We ran r2SCAN on a (10-10)-oriented surface of CrFe2 (P-3m1) (d_slab = 13.7 Å) (remark: doubtful) and found that its work function is 4.39 eV.